First-principles data

Au3 F2 H4 K3 (Cm, no. 8) was studied in r²SCAN, where its volume equals 21 Å³ per atom.
Ag1 Si3 Sr1 (I4mm, no. 107) (ε_biax = +1.2% in the (110) plane) was studied in GGA-PBEsol, where its volume equals 19 Å³ per atom.
ordered AlSi0.25Ge0.75P (Cm, no. 8) (ε_biax = -1% in the (001) plane) was studied in GGA-PBEsol, where its volume equals 21 Å³ per atom.
Ba1 Cd1 Mg1 Pd1 (Cm, no. 8) was studied in GGA-PBEsol, where its volume equals 27 Å³ per atom.
Within PET-OMAD-S (machine-learned potential), ordered Ti2CSi0.5Sn0.5 (P-6m2, no. 187) is found to have a volume of 14 Å³ per atom.
Within r2SCAN+D3(BJ), ordered Hf0.5Ti0.5Se2 (P2/m, no. 10) is found to have a volume of 24 Å³ per atom.
Within HSE, Al2 Cu2 Ru1 (P3m1, no. 156) is found to have a volume of 15 Å³ per atom.
Ca3LaFe4C4 (I4mm) (-1% biaxial strain in the (100) plane) was studied in SevenNet-0 (machine-learned potential), where its volume equals 16 Å³ per atom.
Fe2 Pd1 Pt1 (P4/mmm, no. 123) was studied in PET-OMat-S (machine-learned potential), where its volume equals 14 Å³ per atom.
Pd1 V2 (P4/nmm, no. 129) (2 GPa) was studied in optB86b-vdW, where its volume equals 14 Å³ per atom.
Within PET-MAD-S 1.6 (machine-learned potential), Cu2 Ga2 Lu1 Zr1 (P-6m2, no. 187) is found to have a volume of 17 Å³ per atom.
ordered Hg0.5Cd0.5S0.5Se0.5 (P63mc, no. 186) was studied in BEEF-vdW, where its volume equals 29 Å³ per atom.